## rhombohedral YAuO2 (R-3m), temperature: 300
Boltzmann equation in PET-MAD, on a structure that the potential relaxed and DFT didn't results
average κL at 300 K (MLIP, BTE): 12.56 W m-1 K-1
lattice thermal conductivity along the most conductive direction at 300 K from the Boltzmann transport equation with a machine-learned potential: 14.48 W m-1 K-1
LTC in the most thermally resistive direction at 300 K from the phonon Boltzmann equation with MLIP force constants: 11.60 W m-1 K-1
κph anisotropy ratio (max/min, 300 K, MLFF + BTE): 1.25
average isotopically pure lattice thermal conductivity at 300 K (BTE, machine-learning potential): 12.56 W m-1 K-1
mean frequency-normalised phonon linewidth at 300 K from MLIP-based Boltzmann transport: 1.76 %